Computed values

PbBe4SSe4 (I-4m2) (on the lattice of CdBe4SSe4) was studied in DD-r2SCANH, where its calculated band gap equals 1.24 eV.